DFT results

When MoCl5 adsorbed on Mo(110) surface covered by half a monolayer of oxygen on triply coordinated sites in a (2×1) pattern (1.12 nm² cell) is calculated with r2SCAN+rVV10 (remark: includes a rearrangement of the surface; the adsorbed molecule has a nearly broken bond), the shortest distance from the molecule's Mo to the surface's O is 1.98 Å, the shortest distance from the molecule's Cl to the surface's Mo is 2.51 Å, the elongation of the molecule's most stretched Mo-Cl bond on adsorption is 26 % and the net Bader charge of the adsorbed molecule is -0.74 e.
When MoF6 adsorbed on bare amorphous HfO2 (1.19 nm² cell) is calculated with r2SCAN+rVV10 (remark: a lower, reacted state exists; includes a rearrangement of the surface; one patch of a glass that a learned potential made), the shortest distance from the molecule's Mo to the surface's O is 1.72 Å, the shortest distance from the molecule's F to the surface's Hf is 2.14 Å, the elongation of the molecule's most stretched Mo-F bond on adsorption is 17 % and the net Bader charge of the adsorbed molecule is -0.74 e.
We ran r2SCAN+rVV10 on MoO2Cl2 adsorbed on a full inhibitor layer of 3-hexyne (bound by hexyne + H* → C6H11*; 2.8 per nm²), less one molecule per cell, on native cobalt oxide, modelled as wurtzite CoO(0001) with 5.7 bridging OH/nm² (1.40 nm² cell) and found that its shortest distance from the molecule's Mo to the surface's O is 2.08 Å, its shortest distance from the molecule's O to the surface's Co is 1.88 Å, its height of the precursor's Mo above the undisturbed layer's top heavy atom is -2.3 Å and its net Bader charge of the adsorbed molecule is -0.33 e.